Calculations on a neutral Ta-on-Zr antisite in ZrTaCo4 in F-43m (24-atom cell) with HSE06 yield a density of states within about 0.4 eV of the Fermi level of 0.484 states/eV per atom, a spin polarisation near the Fermi level of 36.51 %, a net spin moment of the cell of 22.79 μB and a largest spin moment on one atom of 1.849 μB.
Calculations on a neutral Si monovacancy (V_Si) (site 2 of 3) in tetragonal Sc2IrPd3Si4 in P-4m2 (40 atoms per supercell) with HSE06 yield a density of states within about 0.4 eV of the Fermi level of 0.343 states/eV per atom.
Calculations on tetragonal VCuZn6 in P4/mmm with PBEsol yield a density of states within about 0.4 eV of the Fermi level of 0.465 states/eV per atom.
Calculations on a neutral Cu monovacancy (V_Cu) in tetragonal Pt2CuGa in I4/mmm (32 atoms per supercell) with r²SCAN+SOC yield a density of states within about 0.4 eV of the Fermi level of 0.273 states/eV per atom.
With r²SCAN+SOC, we obtain for Mg-site Ag (Ag_Mg) in tetragonal Mg2PdBi in P4/mmm (substituted fraction x = 1/16) a density of states within about 0.4 eV of the Fermi level of 0.340 states/eV per atom.
With rMS-RPBEl, we obtain for a neutral Au-on-La antisite (Au_La) in trigonal La2Au6Al in P-3m1 (27 atoms per supercell) a density of states within about 0.4 eV of the Fermi level of 0.375 states/eV per atom.
With r2SCAN, we obtain for Mo substituting for Ti (4-fold site) in Ti8C4N in R-3m (1 in 16) a density of states within about 0.4 eV of the Fermi level of 0.462 states/eV per atom.
Calculations on hexagonal HfPtAl in P-62c with PBEsol yield a density of states within about 0.4 eV of the Fermi level of 0.407 states/eV per atom.
With HSE12, we obtain for monoclinic Ti2MoSeTe5 in Cm a density of states within about 0.4 eV of the Fermi level of 0.366 states/eV per atom.
Calculations on a neutral Ag vacancy in AgCu2Cl4 in P-42m (28-atom cell) with r2SCAN yield a density of states within about 0.4 eV of the Fermi level of 0.705 states/eV per atom, a spin polarisation near the Fermi level of -63.24 %, a net spin moment of the cell of 4.999 μB and a largest spin moment on one atom of 0.407 μB.
Calculations on Sr-site Ca (Ca_Sr) (3-fold site) in tetragonal Sr5Pt2Sn in I4/mcm (x_Ca = 5%) with HSE12 yield a density of states within about 0.4 eV of the Fermi level of 0.449 states/eV per atom.
Calculations on tetragonal Ir12SnGe3 in P-42m with r2SCAN yield a density of states within about 0.4 eV of the Fermi level of 0.605 states/eV per atom and an energy of mixing from Ir3Ge and Ir3Sn in the I4/mcm structure of 21.31 meV/atom.
Calculations on tetragonal WCoPt2 in I4/mmm with r2SCAN yield a density of states within about 0.4 eV of the Fermi level of 0.928 states/eV per atom, a spin polarisation near the Fermi level of -39.81 % and a largest spin moment on one atom of 1.674 μB.
Calculations on a neutral Mn-on-Ni antisite (Mn_Ni) (site 2 of 5) in tetragonal VMnNi14 in P4/mmm (32 atoms per supercell) with N12 yield a density of states within about 0.4 eV of the Fermi level of 1.434 states/eV per atom, a spin polarisation near the Fermi level of -14.15 %, a net spin moment of the cell of 16.18 μB and a largest spin moment on one atom of 3.247 μB.
Calculations on a neutral Mg vacancy (11-fold site) in Mg4Au2Sn in R-3m (28-atom cell) with r2SCAN yield a density of states within about 0.4 eV of the Fermi level of 0.335 states/eV per atom.
With r²SCAN-L, we obtain for a neutral Pd monovacancy (V_Pd) in tetragonal Ta3Pd2 in I4/mmm (25 atoms per supercell) a density of states within about 0.4 eV of the Fermi level of 0.771 states/eV per atom.